Calculations on VReIr6 in P-6m2, #187 (under biaxial strain of +1.5% in the (10-10) plane) with PET-OMat-S (machine-learned potential) yield an E_strain of 13.92 meV/atom and a mean in-plane stress σ∥ (positive = tensile) of 9.912 GPa.
With GFN1-xTB (tight binding), we obtain for In2GaP3 in P3m1, #156 (under biaxial strain of +1% in the (0001) plane) an E_strain of 1.940 meV/atom and a mean in-plane stress σ∥ (positive = tensile) of 1.232 GPa.
Calculations on YSc2AlN4 in I-4m2, #119 (under biaxial strain of -1.5% in the (001) plane) with PET-OMat-S (machine-learned potential) yield an E_strain of 6.417 meV/atom and a mean in-plane stress σ∥ (positive = tensile) of -5.977 GPa.
With GFN1-xTB (tight binding), we obtain for delta′-Ti2N in I41/amd (-1% biaxial strain in the (001) plane) an E_strain of 1.579 meV/atom and a mean in-plane stress σ∥ (positive = tensile) of -2.291 GPa.